DFT results

MgSnGe4O6, two-dimensional structure / PBEsol (remark: doubtful: the cell and its end members may not have kept one structure) / energy of mixing from MgSn5O6 and MgGe5O6 as such sheets: -0.997 meV/atom